Simulation summary

crystal; space group; system; method; remark; result
c-Si; -; nearest-neighbor Sb_{Si}–Pt_{Si} pair, total spin moment of 0 μB in the +1 charge state and 1 μB in the 0 charge state; r²SCAN; such values missed their lab check; luminescence band width at 0 K for capture of a hole by the defect with charge 0 0.10 eV
β-Ga2O3; C2/m; P_{O} center, 4-coordinate O site, mean O–Ga bond length 2.01 Å, spin-only moments 0 μB (charge +5) and 1 μB (charge +4); HISS; "it has rearranged away from the named sites; the same atoms are lower as another defect; one charge is never the lowest (negative U); an unsure charge correction; the host also self-traps holes; such values missed their lab check"; luminescence band width at 0 K for capture of a hole by the defect with charge +4 0.55 eV
ZB GaAs; -; nearest-neighbor H_{i}–As_{Ga} pair, total spin moment of 1 μB in the 0 charge state and 0 μB in the -1 charge state; DD-r2SCAN; "one charge is never the lowest (negative U); such values missed their lab check"; "emission FWHM at 0 K for electron capture in charge state 0 0.12 eV; luminescence band width at 0 K for capture of a hole by the defect with charge -1 0.11 eV"
sinoite (Si2N2O); -; Bi_{Si} center, total spin moment of 1 μB in the 0 charge state and 0 μB in the -1 charge state; HISS; such values missed their lab check; "emission FWHM at 0 K for electron capture in charge state 0 0.50 eV; luminescence band width at 0 K for capture of a hole by the defect with charge -1 0.52 eV"